## Mn2FeRu [No. 99]
DFT-r2SCAN results
total magnetic moment per atom: 0.81 μB per atom

## V2CrRu3 [No. 65]
DFT-r2SCAN results
total magnetic moment per atom: 0.61 μB per atom